Computed values

When a (010) slab of magnesium niobium oxide (Mg2Nb2O7) (C2/m, monoclinic) (13.1 Å thick) is calculated with r²SCAN, the ionization potential is 7.34 eV. When a (110)-oriented double perovskite NaBa2O6I surface (8.8 Å thick) is calculated with PBEsol+D3, the ionization potential is 5.27 eV. When a (11-20)-oriented In4P3As surface (R3m, rhombohedral) (4.2 Å thick) is calculated with r²SCAN, the ionization potential is 5.54 eV. When a (010)-oriented GaAlB2P4 surface (Cm, monoclinic) (7.0 Å thick) is calculated with HSE, the ionization potential is 5.94 eV.